Formula, Space group, Method, Result
Cd3Al2Ge3O12, "Ia-3d, no. 230", DFT (r2SCAN), E_f -2.10 eV per atom
LaMn2AsN, Cmcm, DFT (r2SCAN), calculated electronic band gap 0.00 eV